## orthorhombic BeRh$_4$Si$_2$ (space group Pnma)
DFT-r2SCAN results
highest zone-centre line's slope with pressure: 3.34 cm⁻¹ per GPa
highest zone-centre line's Grüneisen parameter: 1.73
highest Raman-active line's slope with pressure: 3.34 cm⁻¹ per GPa
least Grüneisen parameter of a zone-centre line above 50 cm⁻¹: 1.33
bulk modulus under hydrostatic pressure: 234 GPa
highest vibration at Γ, without the longitudinal shift: 452 cm⁻¹

## tetragonal BePt$_5$Rh$_2$TiSi (space group I4mm)
DFT-r2SCAN results
highest zone-centre line's slope with pressure: 4.20 cm⁻¹ per GPa
highest zone-centre line's Grüneisen parameter: 2.07
highest Raman-active line's slope with pressure: 4.20 cm⁻¹ per GPa
least Grüneisen parameter of a zone-centre line above 50 cm⁻¹: 1.66
bulk modulus under hydrostatic pressure: 232 GPa
highest vibration at Γ, without the longitudinal shift: 471 cm⁻¹

## tetragonal OsTa$_4$Si$_3$ (space group I4/mcm)
DFT-r2SCAN results
highest zone-centre line's slope with pressure: 3.30 cm⁻¹ per GPa
highest zone-centre line's Grüneisen parameter: 1.65
highest Raman-active line's slope with pressure: 3.30 cm⁻¹ per GPa
least Grüneisen parameter of a zone-centre line above 50 cm⁻¹: 1.19
bulk modulus under hydrostatic pressure: 239 GPa
highest vibration at Γ, without the longitudinal shift: 477 cm⁻¹

## Be2Mn2Al3Rh5Se16 (space group P2/m)
DFT-r2SCAN results
highest zone-centre line's slope with pressure: 10.95 cm⁻¹ per GPa
highest zone-centre line's Grüneisen parameter: 2.29
highest Raman-active line's slope with pressure: 10.95 cm⁻¹ per GPa
least Grüneisen parameter of a zone-centre line above 50 cm⁻¹: -0.50
bulk modulus under hydrostatic pressure: 85 GPa
highest vibration at Γ, without the longitudinal shift: 407 cm⁻¹

## monoclinic V$_6$BiLuLa$_4$O$_{24}$ (space group C2)
DFT-r2SCAN results
highest zone-centre line's slope with pressure: 3.71 cm⁻¹ per GPa
highest zone-centre line's Grüneisen parameter: 0.56
highest Raman-active line's slope with pressure: 3.71 cm⁻¹ per GPa
least Grüneisen parameter of a zone-centre line above 50 cm⁻¹: 0.04
bulk modulus under hydrostatic pressure: 134 GPa
highest vibration at Γ, without the longitudinal shift: 883 cm⁻¹

## orthorhombic Co$_3$Ge$_2$ (space group Pnma)
DFT-r2SCAN results
highest zone-centre line's slope with pressure: 3.91 cm⁻¹ per GPa
highest zone-centre line's Grüneisen parameter: 1.82
highest Raman-active line's slope with pressure: 3.91 cm⁻¹ per GPa
least Grüneisen parameter of a zone-centre line above 50 cm⁻¹: 0.85
bulk modulus under hydrostatic pressure: 161 GPa
highest vibration at Γ, without the longitudinal shift: 346 cm⁻¹